Simulation summary

the ordered In<sub>0.2</sub>Ga<sub>0.8</sub>As(010) surface in Cm (4.1 Å thick) was studied in HSE12s, where its calculated energy band gap equals 2.2 eV. In experiments on In0.2Ga0.8As (alloy, F-43m), the band gap is 1.13 eV (film, 300 K, direct, epitaxial single crystal on (100) GaAs, n = 1e17 to 1e18 cm-3, electroreflectance).
Within MACE-MPA-0 (machine-learned potential), a Mn substitutional on Mo (Mn<sub>Mo</sub>) in ordered TaW<sub>0.5</sub>Mo<sub>0.5</sub> in Fm-3m (1 out of 8) is found to have a ΔE<sub>sub</sub> of -0.1 eV.
Within r²SCAN, a neutral Cl monovacancy (V<sub>Cl</sub>) in ordered LiCl<sub>0.5</sub>Br<sub>0.5</sub> in P-4m2 (periodic cell with 32 atoms) is found to have a mean radial shift ⟨Δr⟩ of the defect's first neighbours (negative if inward) of -0.052 Å and a maximum host-atom displacement Δr<sub>max</sub> of 0.067 Å.
Within SevenNet-0 (machine-learned potential), La<sub>2</sub>Bi<sub>2</sub>O<sub>4</sub>TeSe in Pm is found to have a volume of 22 Å³ per atom.
Within HSE06, a Mn substitutional on Ir (Mn<sub>Ir</sub>) in NaBaIrH<sub>6</sub> in F-43m (1 out of 4) (remark: doubtful: the run may have ended in a false, metastable or unconverged electronic or spin state) is found to have a calculated widest gap in the density of states around E<sub>F</sub> of 2.741 eV and a calculated gap between the highest occupied and lowest unoccupied levels of 2.741 eV.
Within r²SCAN, In<sub>2</sub>AlN<sub>2</sub>As in P3m1 is found to have an a-axis lattice constant of 3.680 Å and a cell length c of 9.022 Å.
Within r²SCAN, a neutral Cd monovacancy (V<sub>Cd</sub>) (site 2 of 3) in Mg<sub>2</sub>Cd<sub>3</sub>Zn<sub>3</sub>S<sub>8</sub> in Pm (pure-element reservoirs, 32-atom supercell) is found to have an E<sub>f</sub> of 4.6 eV.
Within LDA, a Ga substitutional on Sn (Ga<sub>Sn</sub>) (site 2 of 2) in MgSn<sub>3</sub> in I4/mmm (1 out of 24) is found to have an electronic DOS in a window of about ±0.4 eV centered on the Fermi energy of 0.468 states/eV per atom.
Within PBEsol+SOC, the YFeSi(100) surface in P4/nmm (6.0 Å thick) is found to have a work function of 3.3 eV.
Na<sub>2</sub>CdSiSe<sub>3</sub>S in Cm was studied in TASK (remark: doubtful), where its electron effective mass equals 0.71 m₀.
Within r²SCAN, ZrPtSi<sub>2</sub> in Cmcm is found to have a volume of 16 Å³ per atom.
Within r²SCAN, a neutral In-on-La antisite defect (In<sub>La</sub>) (14-fold site) in La<sub>9</sub>In<sub>3</sub>C<sub>2</sub> in P-3m1 (periodic cell with 28 atoms) is found to have a mean radial shift ⟨Δr⟩ of the defect's first neighbours (negative if inward) of 0.110 Å and a maximum host-atom displacement Δr<sub>max</sub> of 0.631 Å.
A sheet of HoSI in Pmmn (1 layer) was studied in r2SCAN+D3(BJ), where its CBM depth below vacuum equals 6.0 eV.
ordered Sn<sub>0.1</sub>Ge<sub>0.8</sub>Si<sub>0.1</sub> in R3m was studied in vdW-DF3-opt2, where its electronic DOS in a window of about ±0.4 eV centered on the Fermi energy equals 0.059 states/eV per atom.
ScZrN<sub>2</sub> in P4/mmm was studied in r²SCAN, where its volume equals 12 Å³ per atom.
Within r2SCAN+SOC, a neutral Pd vacancy in Pt5Pd2Zn in C2/m (32-atom cell, from the pure elements) (remark: doubtful: it includes the strain energy of another functional's geometry) is found to have an E<sub>f</sub> of 1.3 eV.
the MnAu<sub>2</sub>Ag(100) surface in I-4m2 (8.0 Å thick) was studied in r²SCAN (remark: doubtful), where its electronic DOS in a window of about ±0.2 eV centered on the Fermi energy equals 0.399 states/eV per atom and its spin polarization ratio near the Fermi energy equals -34.88 %.
Within PET-MAD-S 1.6 (machine-learned potential), a neutral Mo monovacancy (V<sub>Mo</sub>) (next to 4 Mo and 4 Nb) in Nb<sub>7</sub>Mo<sub>5</sub> in Cmmm (molybdenum-rich, 24 atoms/cell) is found to have an E<sub>f</sub> of 3.2 eV.
Within PET-OMat-S (machine-learned potential), D019 Fe<sub>3</sub>Ge is found to have a heat of formation of -0.1 eV per atom.
A (010)-oriented slab of KCNS (t ≈ 13 Å, outermost S atoms replaced with O) was studied in HSE06@PBE, where its calculated energy band gap equals 5.3 eV.
Sc<sub>2</sub>Sn<sub>3</sub>Bi in I4<sub>1</sub>/amd was studied in r²SCAN, where its a-axis lattice constant equals 4.314 Å and its cell length c equals 31.79 Å.
Within PBEsol, the wolframite-type gallium tantalate(010) surface in P2/c (11.2 Å thick) is found to have a VBM depth below vacuum of 7.6 eV.
Within PBEsol, a Pd substitutional on Nb (Pd<sub>Nb</sub>) in A15 niobium-tin in Pm-3n (1 out of 24) is found to have a ΔE<sub>sub</sub> of -0.7 eV.
the Sc<sub>4</sub>BBrCl<sub>4</sub>(010) surface in C2/m (5.3 Å thick) was studied in HSE06, where its electronic DOS in a window of about ±0.2 eV centered on the Fermi energy equals 0.308 states/eV per atom.
Within LDA, a neutral S monovacancy (V<sub>S</sub>) (site 5 of 5) in cadmium sulfide in R3m (sulfur-rich, 40 atoms/cell) (remark: doubtful: it includes the strain energy of another functional's geometry) is found to have an E<sub>f</sub> of 3.6 eV.
InGaS2 in C2/c was studied in HISS, where its electron effective mass equals 0.27 m₀.
A Cd substitutional on In (Cd<sub>In</sub>) in MgSc<sub>2</sub>In in P4/mmm (1 out of 8) was studied in r²SCAN (remark: doubtful: the average over energy may be far from the value at the Fermi level itself, and can even change the other way), where its electronic DOS in a window of about ±0.4 eV centered on the Fermi energy equals 0.802 states/eV per atom.
the InAu<sub>2</sub>Sb(100) surface in Pmmn (4.4 Å thick) was studied in PBEsol, where its work function equals 4.3 eV.
Within PBEsol, Ti substituting for Ni in CuAl2-type Ta2Ni in I4/mcm (1 in 8) is found to have an electronic DOS in a window of about ±0.4 eV centered on the Fermi energy of 0.937 states/eV per atom.
The (11-20) surface of BaAuO2 in R-3m (4.2 Å film) was studied in BEEF-vdW, where its electronic DOS in a window of about ±0.2 eV centered on the Fermi energy equals 1.750 states/eV per atom.
Within r²SCAN, TiPtSi<sub>2</sub> in Pmn2<sub>1</sub> is found to have a volume of 14 Å³ per atom.
Within r²SCAN, Bi<sub>3</sub>InTe<sub>6</sub> in Cmc2<sub>1</sub> is found to have a heat of formation of -0.2 eV per atom.